1. *WOF₄ → *WF₄ + *O on t-WSi₂(112) (tetragonal phase, Si-terminated): harmonic transition-state theory on r2SCAN+rVV10//rev-vdW-DF2 (remark: the same calculation in rev-vdW-DF2 missed its lab check on barriers; the surface itself rearranges; a lower path, on which other bonds change too, may exist; only an estimate, as no saddle converged) log10 of the backward rate constant in s⁻¹ (300 °C, per site at unit coverages) -6.5